GGA-PBE predicts that Pd6NiPtGe4Si4 (Cm, No. 8) (remark: doubtful: it includes the strain energy of another functional's geometry) has an excess enthalpy over a mechanical mixture of Pm Pd3NiGe2Si2 and Pm Pd3PtGe2Si2 of 0.226 meV atom⁻¹.